Formula, Symmetry, System, Method, Remark, Isotropic part of the ⁸⁹Y hyperfine tensor [MHz], ⁸⁹Y dipolar hyperfine coupling constant T (A∥ = A_iso + 2T) [MHz]
cubic Y2O3, Ia-3, "F on O's site next to Zr on Y's site, charge +1, spin 1/2, on the Y site with 6 O at a mean 2.28 Å, about C1 symmetry, nucleus: Y with 6 O at 2.25 to 2.34 Å, 3.48 Å from the atom with the most spin", r²SCAN on HSE06 geometries, hardly checked against measurements for such a metal; the isotropic part lacks core polarization, -7.91, -0.32
HfZrO4, Pc, "N on O's site next to Y on Zr's site, polar orthorhombic phase, Hf and Zr in alternate (001) planes, charge +3, spin 1/2, on the O site with 1 Hf and 2 Zr at a mean 2.11 Å, about C1 symmetry, nucleus: Y with 7 O at 2.09 to 2.77 Å and 1 N at 2.35 Å, part of the defect, 2.35 Å from the atom with the most spin", DD-PBE0 on HSE06 geometries, the isotropic part lacks core polarization, -3.63, -2.99